Computed values

Task: estimate the rev-vdW-DF2 result for CC(O)CC(CF2)O adsorbed on the Al/Cu-terminated (001) surface of η2-CuAl, indexed with b < c < a.
Answer: closest C(ads)–Al(surf) contact 1.94 Å, closest C(ads)–Cu(surf) contact 1.95 Å, closest O(ads)–Al(surf) contact 1.78 Å, longest C-C bond length in the adsorbate 1.44 Å, C–O bond length in the adsorbate 1.36 Å and C–F bond length in the adsorbate 1.32 Å